First-principles data

* Cl4 I2 Li3 Na3 [P2/m]: DFT (PBE) (remark: doubtful: it includes the strain energy of another functional's geometry) enthalpy of formation -1.70 eV/atom
* Al12 Mo1 Ta1 W1 Zr1 [Pmm2]: MACE-MPA-0 (machine-learned potential) enthalpy of formation -0.33 eV/atom